(La, Ta) co-doped anatase TiO₂ (1 La_Ti + 1 Ta_Ti in 16 f.u.), lowest arrangement found, stress-free, space group C2, the ideal anatase cell's axes a ≤ b, single domain at 0 K and fixed strain by LDA (remark: the same calculation in r2SCAN+rVV10 missed its lab check; the cell is polar, so this may be a frozen ferroelectric's response) -> permittivity between fields of ±1 MV/cm (along b) 38.3, polarization induced by 1 MV/cm (along b) 3.30 μC/cm², energy density stored at 1 MV/cm (along b) 1.65 J/cm³
Ir(cyclo[C(CH2)CHCHCHCH])(cod) adsorbed on Ir(211), cod: 1,5-cyclooctadiene by r2SCAN+rVV10//rev-vdW-DF2 (remark: the same calculation in rev-vdW-DF2 missed its lab check) -> formation energy (against Ir(s), CH4(g) and H2(g)) 11.22 eV
gas-phase dissociation BCl2(NEtMe)⁻ → BCl(NEtMe) + Cl⁻ by ωB97M-V//ωB97X-D3(BJ) (remark: not checked against measurements; the ion is at best metastable; a dipole-bound anion wouldn't show in this basis) -> dissociation energy at 0 K 0.92 eV
Cl on O's site in amorphous In-Zn oxide (In:Zn = 1:3), at an O site originally bonded to Zn at 1.92 Å, Zn at 2.15 Å, In at 2.17 Å, In at 2.43 Å, Fermi level at the conduction band minimum, against ½Cl2 and ½O2 by HISS (remark: a learned potential made the glass; not checked against measurements; one site in one model) -> formation energy (charge +1) 1.92 eV
the gas-phase dissociative electron attachment e⁻ + c-C5HF7 → C5HF6⁻ (SMILES F[C]1C(F)=CC(F)(F)C1(F)F) + F, parent molecule: 1,3,3,4,4,5,5-heptafluorocyclopentene by B2GP-PLYP-D3(BJ)//ωB97X-D3(BJ) (remark: not checked against measurements) -> thermochemical threshold energy at 0 K 2.27 eV
zinc-blende boron arsenide, zinc interstitial by r2SCAN -> Bader charge of the Zn atom (defect charge +2) 0.84 e, Bader charge of the Zn atom (defect charge +1) 0.66 e, Bader charge of the Zn atom (defect charge 0) 0.51 e
gallium(III) arsenide (GaAs), substitutional phosphorus on the gallium site, charge +1, spin 1/2, about C3v symmetry, nucleus: P with 4 As at 2.42 to 2.46 Å, part of the defect, 2.46 Å from the atom with the most spin by r2SCAN on HSE06 geometries -> net spin on the atom (in its Voronoi cell) 0.099 electrons
gas-phase ion-pair formation e⁻ + Mo(iPrCp)H2 → Mo(iPrCp)H⁺ + H⁻ + e⁻ by r2SCAN-D4//ωB97X-D3(BJ) (remark: not checked against measurements; a ground state's spin is unsure) -> thermochemical threshold energy at 0 K 8.15 eV